Within r2SCAN+D3(BJ), C10H10Br4N2Pt [C2/m] (+1.5% shear strain between [001] and [010]) is found to have a strain energy per atom of 0.009 meV/atom and a τ_shear of 0.029 GPa. TiAu5As [P4/mmm] was studied in PET-OMat-S (machine-learned potential), where its B0 equals 107 GPa. RhNi3Cu4 [I4/mmm] (at 5 GPa) was studied in DFT (PBEsol), where its DOS within ~0.2 eV of EF equals 1.442 states/eV per atom, its spin polarization near the Fermi level equals -39.05 % and its highest spin magnetic moment among all atomic sites equals 0.405 Bohr magnetons. Within r2SCAN+rVV10, HfTiMo2O10 [P-1] (+2.4% uniaxial strain along [001]) is found to have a strain energy per atom of 6.629 meV/atom and an axial stress under uniaxial loading (tensile positive) of 6.180 GPa. SnHg4SeTe4 [Imm2] was studied in optB88-vdW, where its average volume per atom equals 36.0 Å³/atom. Within DFT (PBEsol), CMn2 [C2/m] (spins parallel) is found to have a DOS within ~0.4 eV of EF of 1.020 states/eV per atom, a spin polarization near the Fermi level of 40.50 % and a highest spin magnetic moment among all atomic sites of 1.646 Bohr magnetons. Within MN15-L, ZrCoNi6 [P4/mmm] is found to have a DOS within ~0.2 eV of EF of 0.916 states/eV per atom, a spin polarization near the Fermi level of -80.99 % and a highest spin magnetic moment among all atomic sites of 2.359 Bohr magnetons. PtSnSe3 [C2/m] was studied in r2SCAN+rVV10, where its average volume per atom equals 26.8 Å³/atom. CrMnSb2O8 [Cmmm] (+2.25% shear strain between [010] and [100]) was studied in HSE06 hybrid DFT, where its highest spin magnetic moment among all atomic sites equals 3.769 Bohr magnetons. CsKNa2Mg4Bi4 [I4mm] was studied in r2SCAN meta-GGA (remark: doubtful), where its orientationally averaged effective hole mass (harmonic average) equals 0.452 m_0. Within HISS, copper metavanadate (CuV2O6) [P-1] (-1% uniaxial strain along [001]) is found to have a computed band-gap energy of 4.37 eV. Sr2YScCu4Zn4 [C2/m] was studied in DFT (PBEsol), where its enthalpy of formation equals -0.22 eV per atom. Within MACE-MPA-0 (machine-learned potential), Pt7Ni [Fm-3m] (-3% uniaxial strain along [111]) is found to have a strain energy per atom of 9.991 meV/atom and an axial stress under uniaxial loading (tensile positive) of -7.014 GPa. Within DFT-LDA, VCo6Ge [P4/mmm] (-1.5% biaxial strain in the (001) plane) is found to have a DOS within ~0.2 eV of EF of 1.422 states/eV per atom, a spin polarization near the Fermi level of -14.70 % and a highest spin magnetic moment among all atomic sites of 1.115 Bohr magnetons. Within HSE06 hybrid DFT, LaPd2Sb [Fm-3m] is found to have an average volume per atom of 21.3 Å³/atom. Within MACE-MPA-0 (machine-learned potential), BaBiS3 [P-1] is found to have a B0 of 40 GPa. Ta2WFe [P4/mmm] (spins alternating (001) planes) was studied in DFT-LDA, where its average volume per atom equals 14.9 Å³/atom. YBa2Au3O6 [P4/mmm] (on the lattice of YBa2Cu3O6) was studied in r2SCAN meta-GGA, where its computed band-gap energy equals 0.00 eV. Within DFT-LDA, Al2SiO5 [Cmcm] (on the lattice of Al2TiO5) is found to have a conduction-band effective mass of 0.38 m_0. CoPt3 [P4/nmm] was studied in optB88-vdW (remark: doubtful: it includes the strain energy of another functional's geometry), where its enthalpy of formation equals 0.01 eV per atom. Cu2CdSnSeTe3 [Cm] was studied in MACE-MPA-0 (machine-learned potential), where its enthalpy of formation equals -0.28 eV per atom. Within WC, Mg4Au3Sn [R-3m] is found to have a DOS within ~0.2 eV of EF of 0.305 states/eV per atom. Cr6SnPb [Pm-3] was studied in r2SCAN meta-GGA, where its DOS within ~0.2 eV of EF equals 0.990 states/eV per atom. Mg4ZnSSe4 [P1] (-2% uniaxial strain along [001]) was studied in DFT (PBEsol), where its conduction-band effective mass equals 0.18 m_0. Sr4Sn3O10 [I4/mmm] (+1.6% biaxial strain in the (100) plane) was studied in r2SCAN50, where its computed band-gap energy equals 6.73 eV. Within DFT-LDA, C6Cl2N2S4 [P21/c] (+2.4% biaxial strain in the (001) plane, other dimensions held) is found to have an orientationally averaged effective hole mass (harmonic average) of 3.709 m_0. Within DFT-LDA, Co3Ge [Pm-3m] is found to have a DOS within ~0.2 eV of EF of 1.561 states/eV per atom, a Fermi-surface average of vF of 1.755 10⁵ m/s, a spin polarization near the Fermi level of -33.83 % and a highest spin magnetic moment among all atomic sites of 0.355 Bohr magnetons. La2Ni17 [R-3m] (on the lattice of La2Fe17) was studied in HSE06 hybrid DFT, where its computed band-gap energy equals 0.00 eV. PtCu15 [P-6m2] was studied in EAM (force field), where its C44 equals 31.85 GPa, its Poisson's ratio (Hill) equals 0.328, its longitudinal wave speed cL in a polycrystal equals 4.283 km s⁻¹, its isotropic aggregate VS equals 2.167 km s⁻¹ and its Debye temperature derived from elastic moduli equals 316.9 K. Y2BiC2 [I4/mmm] (on the lattice of Y2BiO2) was studied in r2SCAN meta-GGA, where its average nearest-neighbour interatomic distance equals 2.563 Å and its mean C-site bond distance (CN = 4) equals 2.352 Å. Within DFT (PBEsol), CsIBr6 [C2/m] is found to have an average volume per atom of 38.7 Å³/atom. Within DFT-LDA, CaCdPH [P63mc] (+2% biaxial strain in the (0001) plane, other dimensions held) is found to have a conduction-band effective mass of 0.16 m_0.